First-principles data

Within RPBE//rev-vdW-DF2, the reaction CCHCHCHCHCC* → CHCHCHC* + CHCC* on Al/Cu-terminated θ-CuAl2(101) (remark: the surface itself rearranges; the barrier may be far too high, as the path may not begin at the reactant's lowest pose) is found to have a forward activation barrier from the adsorbed reactant of 1.70 eV.

Within RPBE//rev-vdW-DF2, the dissociation of adsorbed CH₃CH₂I to adsorbed CH₂CH₂I and H on Rh(111) with 1.9 preadsorbed acetylacetonate ligands per nm² (1.57 nm² cell, acac: acetylacetonate) (remark: the reactant is unbound in this method, so this means little) is found to have a forward activation barrier from the adsorbed reactant of 1.21 eV.

Within optB88-vdW//rev-vdW-DF2, the H-elimination step cyclo[CCCH₂CH₂CCH(O)CH₂CH₂]* → cyclo[CCCH₂CH₂CH(O)CCH₂CH]* + H* on an Ir(100) slab (remark: the same calculation in rev-vdW-DF2 missed its lab check) is found to have a forward activation barrier from the adsorbed reactant of 0.78 eV.

HCOOH* → HCO* + OH* on Ru(0001) precovered with 9.8 O atoms/nm² (1.02 nm² cell) was studied in RPBE//rev-vdW-DF2 (remark: the barrier may be too high, as the path starts above the reactants' lowest state; the layer rearranges into a higher form than its reference, and a lower one may exist), where its forward activation barrier from the adsorbed reactant equals 1.20 eV, its reverse activation barrier from the separately adsorbed products equals 0.17 eV and its ΔETS relative to the clean surface (gas-phase reference for both) equals 0.71 eV.